Compound; Space group; System; Functional; Remark; Result
Sc8C3Se4O; R-3m, #166; S_{Se} center (site 1 of 2), 1 in every 8 substituted; r²SCAN+SOC; -; density of states within about 0.4 eV of the Fermi energy 0.279 states/eV per atom
LaRhNiSnAs; P4/nmm, #129; -; r²SCAN; -; cell volume per atom 19 Å³ per atom
Al2BiSbO8; Cmmm, #65; Hg_{Al} center, 1 in every 4 substituted; LDA; doubtful; "cell spin magnetic moment 0.000 μB; largest local magnetic moment (spin contribution) 0.000 μB"
Cu2Sb2Se5; -; neutral Sb vacancy in a sheet, 36-atom cell; PBEsol; -; density of states within about 0.4 eV of the Fermi energy 0.432 states/eV per atom
Fe11Si; Cmmm; (010) surface, 5.9 Å film; r²SCAN; -; calculated band gap Eg 0.0 eV
Nb2V3Fe; R-3m, #166; Os_{Fe} center, 1 in every 4 substituted; r²SCAN; -; substitutional energy -1.4 eV
TaNbInC; P-6m2; -; r²SCAN; -; density of states within about 0.2 eV of the Fermi energy 0.405 states/eV per atom
HfZrSn; P31m; -; HSE06; -; density of states within about 0.4 eV of the Fermi energy 0.422 states/eV per atom
Ca5Ag; C2/m, #12; V_{Ca}× center (12-fold site), supercell size: 36 atoms, chemical potential limit: Ca-rich; MS-PBEl; doubtful: it includes the strain energy of another functional's geometry; formation enthalpy 0.9 eV
tetragonal yttrium niobate; -; (001) facet, 5.4-Å-thick slab; SCAN+rVV10; -; valence band maximum below the vacuum level 7.6 eV
PdNi2; P-3m1, #164; -; r²SCAN+rVV10; -; calculated band gap Eg 0.0 eV
BaGa4Al3; P4/mmm, #123; -; r²SCAN+SOC; -; density of states within about 0.4 eV of the Fermi energy 0.262 states/eV per atom
Ga4NPAs2; I-42m, #121; (100) facet, 13.3-Å-thick slab; HSE06; -; calculated minimum direct energy gap 0.727 eV
MgY2S3; P-3m1, #164; -; TM; doubtful; density of states within about 0.4 eV of the Fermi energy 0.250 states/eV per atom
Si2C; I-4m2; As substituting for Si (next to 4 C), 1 in 20; PBEsol+SOC; -; substitutional energy 2.9 eV
Sc4Pt2NiZn; R-3m; Ta substituting for Sc (14-fold site), 1 in 16; PET-OMAD-S (machine-learned potential); -; substitutional energy 1.4 eV
Zr2TaMoC4; R3m, #160; (11-20) facet, 6.4-Å-thick slab; HSE06; -; calculated band gap Eg 0.0 eV
Ba3RuFe2O9; P-3m1, #164; -; HSE06; -; "density of states within about 0.4 eV of the Fermi energy 0.085 states/eV per atom; spin polarization around the Fermi energy 99.15 %; largest local magnetic moment (spin contribution) 3.945 μB"
Zr2Sb; I4/mmm; neutral Zr vacancy (8-fold site), 30-atom cell, Zr-rich; r²SCAN; -; formation enthalpy 1.3 eV
ordered PbSn3Se3.5S0.5; Cm, #8; -; rev-vdW-DF2; -; "mh* (harmonic average over directions) 0.127 m_0; ΔE_mix vs. Pm PbSn3S4 and Pm PbSn3Se4 2.890 meV/atom"
ZnReF6; R-3, #148; (11-20) facet, 10.3-Å-thick slab; r²SCAN; -; electron affinity (EA) 4.7 eV
W2Mo; Cmcm, #63; (001) facet, 6.7-Å-thick slab; r²SCAN; -; "mean nearest-neighbor separation 2.682 Å; film thickness (nucleus to nucleus) 4.343 Å; closest atom–atom distance 2.675 Å"
CaCl2; P42/mnm; (101) surface, 13.9 Å film; r²SCAN; -; valence band maximum below the vacuum level 7.6 eV
Mg3Y2Cu; R-3m; Fe substituting for Cu, 1 in 4; HSE06; doubtful: it includes the strain energy of another functional's geometry; substitutional energy 0.5 eV